r2SCAN predicts that BaSr3CaZn in I4/mmm has a density of 3.036 g/cm³, a mean distance to the nearest neighbour of 3.772 Å, a lattice constant a of 5.794 Å, a lattice constant c of 32.96 Å, a mean distance from Ba to its 5 nearest neighbours of 3.535 Å and a mean distance from Sr to its 5 nearest neighbours of 3.902 Å.
r2SCAN gives Ta$_{2}$Nb$_{3}$VGe$_{4}$ in Amm2 a density of 10.07 g/cm³, a mean distance to the nearest neighbour of 2.580 Å, a lattice constant a of 3.493 Å, a lattice constant b of 9.695 Å, a lattice constant c of 9.562 Å and a mean distance from Nb to its 6 nearest neighbours of 2.687 Å.
r2SCAN gives ZnCdHg$_{3}$S$_{2}$Te$_{3}$ in Pm a density of 6.785 g/cm³, a mean distance to the nearest neighbour of 2.615 Å, a lattice constant a of 7.624 Å, a lattice constant b of 4.385 Å, a lattice constant c of 18.15 Å and a β of the conventional cell of 98.31 °.
PBEsol gives Rh$_{3}$CoRu$_{3}$Ti in Pmm2 a density of 11.22 g/cm³, a mean distance to the nearest neighbour of 2.611 Å, a lattice constant a of 2.708 Å, a lattice constant b of 4.245 Å, a lattice constant c of 9.254 Å and a mean distance from Co to its 12 nearest neighbours of 2.636 Å.